Computed values

PdNi3Au3In5 in P3m1; DFT-r2SCAN; D(E) averaged from about 0.4 eV below to about 0.4 eV above E$_{F}$: 0.463 states/eV per atom
Sc3Ga2Al2N7 in R3m, -1.2% uniaxial strain along [11-20]; DFT-PBEsol; volume: 9.8 Å³/atom
Sn$_{6}$Ag$_{2}$AuPd in #3; DFT-PBEsol; D(E) averaged from about 0.2 eV below to about 0.2 eV above E$_{F}$: 0.403 states/eV per atom
RhIrBaO$_{6}$ in #149, at 2 GPa; optPBE-vdW; volume: 14.9 Å³/atom